{"compound": "initially bare TiN(100), with N replaced by 3 F at 8.4 per nm²", "system": "recoil ejection of F from the surface, outermost F atom with 1 F-Ti bond to the surface, recoil along the outward surface normal, 0.71 nm² cell, 0 K", "method": "r2SCAN molecular dynamics", "remark": "not checked against measurements", "estimated asymptotic outward kinetic energy of F for an initial recoil energy of 9.341 eV [eV]": 2.31}
{"compound": "initially bare cubic TaN(100), then modified (added F: 1.3 per nm²)", "system": "recoil ejection of F from the surface, outermost F atom with 1 F-Ta bond to the surface, recoil along the outward surface normal, 0.77 nm² cell, 0 K", "method": "r2SCAN molecular dynamics", "remark": "not checked against measurements; the fragment may still share charge with the slab where its flight was stopped", "estimated asymptotic outward kinetic energy of F for an initial recoil energy of 6.29 eV [eV]": 0.18}